{"formula": "ZrSiO4", "sg": "I41/amd", "case": "vacancy of O next to a vacancy of Si, in its lowest form at each charge", "xc": "r2SCAN", "remark": "the supercell may bias an open shell's anisotropy; not checked against measurements", "formation energy shift per percent of tensile biaxial (001) strain, q = -3, at EF = EV [meV/%]": -84, "strain sensitivity of the defect formation energy under [100] uniaxial tensile stress, signed minimum over orientations (q = -3, Fermi level at VBM) [meV/%]": -46, "max ∂E_form/∂ε for [100] uniaxial stress, tension positive, maximum taken over orientations, charge state q = -3, εF = VBM [meV/%]": -34}
{"formula": "O vacancy near the amorphous ZrO₂/amorphous Al₂O₃ interface", "case": "at a depth of 4.1 Å in amorphous ZrO₂ from interface 2, 3-fold coordinated by Zr", "xc": "r2SCAN", "remark": "one site in one model; a metastable level in HSE06; the glass itself may hold the carrier; not converged with the cell's size; the same calculation in HSE06 missed its lab check", "(+1/0) charge transition level above the a-ZrO₂ VBM [eV]": 3.54}
{"formula": "an isolated pair of neutral Cr and Mo atoms", "case": "lowest electronic state found, the interaction energy over the bare nuclei's repulsion", "xc": "scalar-relativistic r2SCAN", "remark": "not checked against measurements", "ratio of the interatomic potential to the unscreened nuclear Coulomb repulsion at 2 Å": -0.000180}
{"formula": "cyclo[C(CCH₂)CCCHCH]* → CH₂CC(C)CHCHC* on the Ni/Si-terminated (111) surface of NiSi", "xc": "r2SCAN+rVV10//rev-vdW-DF2", "remark": "not checked against measurements", "reaction energy for separately adsorbed reactants and products [eV]": 1.13}
{"formula": "non-crystalline SiO₂ carrying 4.1 OH per nm² of surface", "case": "Si atom (in H8NSi3; bonded to 2 H and N, and to O of the surface) of the adsorbed product of the step O-H* + SiH3(NSi2H6) → O-SiH2(NSi2H6)* + H2, surface concentration Γ = 0.69 nm⁻²", "xc": "r2SCAN+rVV10", "remark": "one small patch, and a learned potential made the glass; the surface is metastable, as it has a lower form; the product may have lower forms", "d_Si-H [Å]": 1.48, "d_Si-N [Å]": 1.72, "Si(adsorbate)-O(surface) bond distance [Å]": 1.64, "perpendicular height above the outermost heavy atom of the adsorbate-free substrate [Å]": 0.6}
{"formula": "gas-phase DEA reaction SnBr₃I + e⁻ → SnBr₂I⁻ + Br", "xc": "CCSD(T)//ωB97X-D3(BJ)", "remark": "not checked against measurements", "reaction threshold energy from thermochemistry at 0 K [eV]": -1.07}
{"formula": "a-InZnO (In:Zn = 1:3)", "case": "O atom (bonded to 2 In and 2 Zn; 3.57 Å from the defect) at an O vacancy (charge +2; the missing O was bonded to 1 In and 4 Zn; nearest metals Zn at 2.0 Å, Zn at 2.0 Å, In at 2.3 Å, Zn at 2.8 Å and Zn at 2.9 Å)", "xc": "r2SCAN", "remark": "such values missed their lab check; a learned potential made the glass", "¹⁷O C_Q [MHz]": -1.47, "EFG asymmetry parameter η": 0.15}
{"formula": "AlCl₃ adsorbed on amine-functionalized monoclinic HfO₂(001) with bridging NH₂ and bridging OH at 3.8 and 3.8 per nm², respectively", "case": "adsorbed without dissociation, 0.95/nm²", "xc": "r2SCAN+rVV10", "remark": "the surface is metastable, as it has a lower form", "shortest Cl-Hf bond length between adsorbate and surface [Å]": 2.99, "shortest Al-O bond length between adsorbate and surface [Å]": 1.79, "shortest hydrogen bond donated by surface N-H groups, H···Cl distance [Å]": 2.25, "maximum adsorption-induced Al–Cl bond length change [Å]": 0.128}
{"formula": "the reaction Si3H8* → SiH3SiHSiH3* + H* on Si/Ti-terminated C54-TiSi2(131) (axes a < b < c)", "xc": "rev-vdW-DF2", "remark": "it probably has a faster way to split", "dTS(Si-H), breaking bond [Å]": 2.16, "TS imaginary mode frequency with a frozen slab (absolute value) [cm⁻¹]": 501, "Bader charge on the adsorbate in the transition state (net) [e]": -1.54, "ZPE correction to the forward barrier [eV]": -0.04}
{"formula": "the transition state of the gas-phase silylation Mo(CH2CHCH2)Cp(CO)2 + Si2H6 → Mo(SiH3)Cp(CO)2 + SiH3CH2CHCH2", "case": "singlet path", "xc": "ωB97X-D3(BJ)", "Mo···C separation in the bond undergoing cleavage [Å]": 2.38, "Mayer bond order of the scissile molybdenum–carbon bond": 0.85, "length of the breaking Si–Si bond [Å]": 2.75, "MBO of the breaking Si–Si bond": 0.27, "Mo-Si distance (forming bond) [Å]": 2.45, "Mo–Si Mayer bond order (forming bond)": 0.89}
{"formula": "the reaction CO* → C* + O* on Rh(111) precovered with 4.0 CHC per nm²", "case": "1.01 nm² cell", "xc": "optB88-vdW//rev-vdW-DF2", "remark": "the same calculation in rev-vdW-DF2 missed its lab check on clean surfaces' barriers; the barrier may be too high, as the path starts above the reactants' lowest state; the surface itself rearranges; the layer rearranges into a higher form than its reference, and a lower one may exist", "transition-state level on the energy profile, with the gas-phase reactant as zero [eV]": 1.39, "ΔETS relative to the clean surface (gas-phase reference for both) [eV]": 0.55}
{"formula": "MgO", "case": "Sb on the Mg site, chemical potentials referenced to the elemental phases", "xc": "rev-vdW-DF2 with HSE06 band edges", "remark": "not checked against measurements", "E_form (EF at midgap) [eV]": 6.58, "thermodynamically stable charge state at EF = E_VBM + Eg/2 [e]": 1}
{"formula": "a-InGaO (In:Ga = 2:1)", "case": "O atom (bonded to 2 In and 1 Ga at 1.98 to 2.14 Å), no defects, quench #2", "xc": "r2SCAN with semicore states", "remark": "such values missed their lab check; a learned potential made the glass", "¹⁷O C_Q [MHz]": 4.23}
{"formula": "wurtzite AlN with Sc on 33.3% of the cation sites, with the dopants confined to every second basal plane", "case": "stress-free, Al32Sc16N48 cell, uniform polarization reversal through the layered hexagonal structure", "xc": "r2SCAN+rVV10", "c-axis spontaneous polarization, half the polarization change on switching [μC cm⁻²]": 115.2, "average displacement of the anions with respect to the cations [Å]": 1.126, "effective charge of an anion over its travel [e]": -2.96}
{"formula": "MeOH adsorbed on bare amorphous InGaZnO4", "case": "adsorbed without dissociation, 0.86/nm²", "xc": "RPBE-D3//r2SCAN+rVV10", "remark": "not checked against measurements; one small patch, and a learned potential made the glass", "binding energy to the surface (negative if bound) [eV]": -1.31}
{"formula": "amorphous multicomponent oxide with In, Ga and Zn cations in a mole ratio of 1:3:2", "case": "O atom (bonded to 1 In, 1 Ga and 1 Zn; 3.05 Å from the defect) at an O vacancy (charge +2; the missing O was bonded to 1 In, 1 Ga and 1 Zn; nearest metals Zn at 2.4 Å, In at 2.5 Å, Ga at 2.8 Å, Zn at 3.1 Å and Zn at 3.3 Å)", "xc": "r2SCAN", "remark": "such values missed their lab check; a learned potential made the glass", "¹⁷O C_Q [MHz]": 5.01, "EFG asymmetry parameter η": 0.66}
{"formula": "a (001) superlattice of rock-salt SrO and BaO", "case": "2 and 2 cation planes in turn, stress-free, space group P4/nmm, pseudocubic axes a ≤ b", "xc": "r2SCAN+rVV10", "remark": "this method missed its lab check", "soft-mode frequency along the a axis [cm⁻¹]": 142, "soft-mode frequency (E ∥ b) [cm⁻¹]": 142, "wavenumber of the soft transverse optical phonon polarised along c [cm⁻¹]": 127, "fraction of the a-axis ionic permittivity due to the soft mode": 0.78, "soft-mode share of the b-axis lattice permittivity": 0.78, "soft-mode fraction of the ionic dielectric tensor component ε_ion,cc": 0.47}
{"formula": "gas-phase reaction Ga(iBu)Cl2 → GaHCl2 + Me2C=CH2", "xc": "ωB97M-V//PBE0-D3(BJ)", "remark": "not checked against measurements", "reaction enthalpy change, ΔH_rxn (298 K) [kJ/mol]": 108.8, "Gibbs free energy change of the reaction at 298 K and 1 bar [kJ/mol]": 59, "Gibbs free energy change of the reaction at 500 K and 1 bar [kJ/mol]": 23, "Gibbs free energy change of the reaction at 700 K and 1 bar [kJ/mol]": -13}
{"formula": "gaseous ZnMeF", "case": "name: fluoro(methyl)zinc", "xc": "r2SCAN-D4//ωB97X-D3(BJ)", "remark": "this method's mean absolute error is over its lab check's limit", "VIE [eV]": 11.23}
{"formula": "Si–N bond cleavage by aqueous H₂F₃⁻ in the silicon nitride cluster model Si(NH₂)₃-NH₂", "case": "3 extra explicit H2O, [etchant] = 1 M, associative pathway", "xc": "PBE0-D3(BJ)/SMD//B3LYP-D4", "remark": "this method missed its lab check", "Gibbs energy change ΔG for forming the prereaction complex from the separated reactants at 25 °C [kJ/mol]": -10.5, "G_rel of the 1st TS (forming Si–F bond, 25 °C, zero at separated reactants) [kJ/mol]": 13.4, "ΔG(INT) vs. separated reactants (adduct, 25 °C) [kJ/mol]": -43.1, "free-energy change from the separated reactants to the second transition state (Si–N bond scission accompanied by hydrogen transfer) at 25 °C [kJ/mol]": -18.4, "relative free energy of the product complex (PC) at 25 °C, with the sum of the isolated reactants set to zero [kJ/mol]": -81.9}
{"formula": "B on Si's site with added H near the interface of HfO2/SiO2 on Si0.75Ge0.25(001) strained to Si", "case": "3.1 Å inside Si₀.₇₅Ge₀.₂₅ from interface 1, the top Si₀.₇₅Ge₀.₂₅ (001) surface capped by SiO₂", "xc": "HISS", "remark": "one site in one model; not checked against measurements", "ΔE(passivation) with H₂ molecules as the source or sink of atoms, for εF at midgap in Si₀.₇₅Ge₀.₂₅ (negative values exothermic) [eV]": 0.39}
{"formula": "4H-SiC", "case": "W on the Si site, 4H polytype, charge -1, spin 3/2, on the hexagonal site of Si, about C3v symmetry, nucleus: Si with 4 C at 1.85 to 1.90 Å, 3.11 Å from the atom with the most spin, mean of 6 alike", "xc": "PBEsol on HSE06 geometries", "remark": "a mean over unlike nuclei or directions; the isotropic part lacks core polarization", "isotropic ²⁹Si hyperfine parameter A_iso [MHz]": -17.1, "anisotropic ²⁹Si hyperfine constant b (A∥ = a + 2b) [MHz]": -0.83}
{"formula": "(2×1) phase of H-covered Ge(001)", "case": "band of the wag of GeH2 bonded to two Ge (mixed with the twist of GeH2 bonded to two Ge; 2 modes per cell) at the reacting site before the step H* + H* → H2(g) (with both atoms from the first of two neighbouring top atoms that aren't dimerised (GeH-H and GeH-H); each site atom also has an outer H), in-plane cell area of 2.6 nm²", "xc": "PBEsol", "remark": "not checked against measurements; rough, from few k-points", "in-plane IR intensity per cell (x + y) [km/mol]": 1800}
{"formula": "gaseous NbO2Br", "case": "name: bromodioxoniobium", "xc": "ωB97X-D3(BJ)", "central atom–ligand distance d(Nb–O) [Å]": 1.695, "Nb–Br interatomic distance [Å]": 2.476, "bromine–niobium–oxygen angle [°]": 116, "O–Nb–O angle [°]": 107}
{"formula": "slab model of the orthorhombic Pca21 Hf₀.₅Zr₀.₅O₂ (001) surface (free-standing, 6 cation layers)", "case": "1 O removed per 26 Å² on each side and 2 F added for each one removed, polar axis along [001], Hf and Zr on alternating planes, faces identified by the as-cut polarization", "xc": "LDA on r2SCAN+rVV10 geometries", "remark": "not checked against measurements", "bulk energy of the parent phase with respect to monoclinic P21/c bulk [meV per cation]": 43.9}
{"formula": "Σ5 (310)[001] symmetric tilt coincidence-site-lattice boundary in CsCl-type RuAl with W occupying the Al site", "case": "Al-site substitution, d = 3.2 Å from the GB plane, GB area per solute 0.84 nm²", "xc": "r2SCAN", "remark": "not checked against measurements", "segregation energy relative to a substitutional site in bulk RuAl (negative = favorable segregation) [eV]": 0.47}
{"formula": "the reaction Al(C2H5)Cl* → Al(C2H5)* + Cl* on Al/Sc-terminated Al3Sc(111)", "xc": "optB88-vdW//rev-vdW-DF2", "remark": "this method puts whole depositions too far uphill", "reaction energy for separately adsorbed reactants and products [eV]": 0.06}
{"formula": "pristine Si₀.₅Ge₀.₅(100) with tilted dimers in a p(2×2) arrangement", "case": "SiH2Cl2 adsorbed, A = 1.22 nm² per cell", "xc": "r2SCAN+rVV10", "remark": "not checked against measurements; a lower, reacted state exists; one random arrangement of the alloy", "energy of molecular adsorption, with negative values meaning bound [eV]": -0.46}
{"formula": "perovskite phase of LaAlO₃", "case": "(111)-oriented film under +2% biaxial strain, space group R3̄c, pseudocubic setting with a ≤ b ≤ c", "xc": "PBEsol on r2SCAN+rVV10 geometries", "remark": "this method missed its lab check", "electronic dielectric constant along a": 4.79, "bb component of the electronic dielectric tensor": 4.79, "high-frequency dielectric constant along c": 4.79}
{"formula": "the bcc Mo(110) / 44.5 O atoms per nm² / bcc Mo(110) junction", "case": "listed from the bottom up, close-packed rows parallel", "xc": "PBEsol + Landauer transport", "remark": "the same calculation in r2SCAN missed its lab check on sharp joins of pure metals; an idealized interface; its magnetic state is unsure; a lower structure may exist", "area-specific resistance [fΩ m²]": 6.35, "average electron reflection coefficient [%]": 88.3, "specific Landauer conductance (per unit area) [×10¹⁵ S/m²]": 0.1392}
{"formula": "B-substituted wurtzite Al₀.₇₅Sc₀.₂₅N (8.33% cation-site substitution)", "case": "stress-free, single Al₃₂Sc₁₂B₄N₄₈ special quasirandom structure, lowest-barrier path found without constraints for polarization reversal in 48 formula units", "xc": "HSE06 on r2SCAN+rVV10 geometries", "remark": "not checked against measurements", "switching barrier Eb [meV per formula unit]": 47.5}
{"formula": "isolated neutral Li–Xe atom pair", "case": "lowest-lying state found, measured from the free-atom dissociation limit", "xc": "scalar-relativistic r2SCAN", "remark": "not checked against measurements", "interaction energy at a separation of 1.4 Å [eV]": 12.86, "interaction energy at a separation of 1.5 Å [eV]": 9.233, "interaction energy at a separation of 1.6 Å [eV]": 6.594, "interaction energy at a separation of 1.8 Å [eV]": 3.329, "interaction energy at a separation of 2 Å [eV]": 1.680, "interaction energy at a separation of 2.2 Å [eV]": 0.864}